[DFT-PBE] fcc Pd: Drude plasma energy (mean over directions) = 7.038 eV, resistivity times mean free path, ρλ (mean over directions) = 4.316 10⁻¹⁶ Ω m²; vs expt.: plasma energy = 6.5 eV (crystalline, Drude range up to 0.16 eV, damping 0.16 eV, optical)